Computed values

| crystal | space group | case | functional | remark | result |
|---|---|---|---|---|---|
| Ga2Al3P2Sb3 | R3m | neutral P vacancy (site 2 of 2), 40-atom cell | DFT (r2SCAN) | doubtful: the moment doesn't fit the electron count, so bands are partly filled on this k-mesh | total magnetic moment per cell 0.681 μB; highest spin moment of any atom 0.093 μB |
| Sr$_2$LaCoMnO$_7$ | I4mm | neutral Sr monovacancy (V$_\text{Sr}$) (9-fold site), supercell of 48 atoms | hybrid DFT (HSE06) | doubtful | total magnetic moment per cell 14 μB |
| AgNO$_3$ | R$\bar{3}$c | substitutional Hg impurity at the Ag site (Hg$_\text{Ag}$), 1/6 substitution | DFT (LDA) | doubtful: the moment doesn't fit the electron count, so bands are partly filled on this k-mesh | total magnetic moment per cell 0.798 μB; highest spin moment of any atom 0.457 μB |
| indium gallium antimonide (InGa$_2$Sb$_3$) | Cc | substitutional Ti impurity at the Ga site (Ti$_\text{Ga}$) (site 1 of 2), 1/12 substitution | MS0 | - | total magnetic moment per cell 1 μB; highest spin moment of any atom 0.935 μB |
| Ca4IrO6 | R-3c | Ba substituting for Ca (6-fold site), 1 in 16 | DFT (r2SCAN) | - | total magnetic moment per cell 4 μB; highest spin moment of any atom 0.629 μB |
| Cd$_2$Zn$_4$S$_3$Se$_3$ | P3m1 | neutral interstitial Zn (Zn$_\text{i}$), supercell of 48 atoms | PBEsol+U | doubtful | total magnetic moment per cell 0.222 μB; highest spin moment of any atom 0.054 μB |
| AuAsS$_4$ | P$\bar{1}$ | neutral Au-on-S antisite defect (Au$_\text{S}$) (site 3 of 4), supercell of 36 atoms | TASK | - | total magnetic moment per cell 0.999 μB; highest spin moment of any atom 0.222 μB |
| cesium gold iodide (Cs$_3$Au$_2$I) | P4/mmm | substitutional Zn impurity at the Au site (Zn$_\text{Au}$), Zn doping level: 12.5% | DFT (r2SCAN) | doubtful | total magnetic moment per cell 0.399 μB; highest spin moment of any atom 0.022 μB |
| copper indium aluminum oxide (Cu$_2$InAlO$_4$) | Imm2 | substitutional Zn impurity at the In site (Zn$_\text{In}$), 1/4 substitution | DFT-PBEsol | - | total magnetic moment per cell 1 μB; highest spin moment of any atom 0.127 μB |
| K3Ta2NbO9 | Cmmm | Ti substituting for Nb, 1 in 4 | HLE16 | - | total magnetic moment per cell 1.003 μB; highest spin moment of any atom 0.054 μB |
| BeZnS2 | Pna21 | Sb substituting for Zn, 1 in 8 | DFT-PBEsol | - | total magnetic moment per cell 1 μB; highest spin moment of any atom 0.296 μB |
| ZrS3 | P21/m | Ag substituting for Zr, 25% Ag | TASK | doubtful: the moment doesn't fit the electron count, so bands are partly filled on this k-mesh | total magnetic moment per cell 0.550 μB; highest spin moment of any atom 0.111 μB |
| HfGe2SiO8 | C2/m | neutral Ge vacancy, 24-atom cell | DFT-PBEsol | - | total magnetic moment per cell 4 μB; highest spin moment of any atom 0.605 μB |
| sodium lithium thallium chloride (Na$_2$LiTlCl$_6$) | R3 | neutral Tl monovacancy (V$_\text{Tl}$), supercell of 40 atoms | DFT (LDA) | - | total magnetic moment per cell 3 μB; highest spin moment of any atom 0.487 μB |
| SeO$_2$ | P2$_1$2$_1$2$_1$ | substitutional Sb impurity at the Se site (Sb$_\text{Se}$), 1/8 substitution | mTASK | - | total magnetic moment per cell 0.998 μB; highest spin moment of any atom 0.287 μB |
| CdZnSi$_2$P$_4$ | I$\bar{4}$ | substitutional Au impurity at the Cd site (Au$_\text{Cd}$), 1/5 substitution | DFT (LDA) | doubtful | total magnetic moment per cell 0.235 μB; highest spin moment of any atom 0.046 μB |
| Sn2Ge2AsO7 | Cm | far pair | PBEsol+D3 | doubtful: the moment doesn't fit the electron count, so bands are partly filled on this k-mesh | total magnetic moment per cell 1.72 μB; highest spin moment of any atom 0.646 μB |
| YHBrI | P6$_3$mc | substitutional S impurity at the Br site (S$_\text{Br}$), 1/8 substitution | DFT (LDA) | doubtful: the moment doesn't fit the electron count, so bands are partly filled on this k-mesh | total magnetic moment per cell 0.768 μB; highest spin moment of any atom 0.212 μB |
| M-YTaO$_4$ | C2/c | substitutional Sr impurity at the Y site (Sr$_\text{Y}$), 1/4 substitution | DFT-PBEsol | doubtful | total magnetic moment per cell 0.345 μB; highest spin moment of any atom 0.046 μB |
| K$_2$MgCl$_2$I$_2$ | I4/mmm | neutral Mg monovacancy (V$_\text{Mg}$), supercell of 35 atoms | r2SCAN+D4 | - | total magnetic moment per cell 1.99 μB; highest spin moment of any atom 0.450 μB |
| AgCu$_2$PS$_4$ | Pmn2$_1$ | substitutional Mo impurity at the P site (Mo$_\text{P}$), 1/4 substitution | DFT (r2SCAN) | - | total magnetic moment per cell 1 μB; highest spin moment of any atom 0.646 μB |
| Ca3Sn2O7 | Cmc21 | N substituting for O (next to 2 Ca and 2 Sn), 1 in 14 | DFT-PBEsol | - | total magnetic moment per cell 1 μB; highest spin moment of any atom 0.639 μB |
| Cs$_2$ZrBr$_5$I | I4mm | substitutional Ba impurity at the Cs site (Ba$_\text{Cs}$), 1/8 substitution | r2SCAN+D3(BJ)-ATM | - | total magnetic moment per cell 1 μB; highest spin moment of any atom 0.282 μB |
| MnGeO$_3$ | Cmcm | neutral Ge-on-Mn antisite defect (Ge$_\text{Mn}$), supercell of 30 atoms | LDA+U | not the ground state | total magnetic moment per cell 25 μB; highest spin moment of any atom 4.663 μB |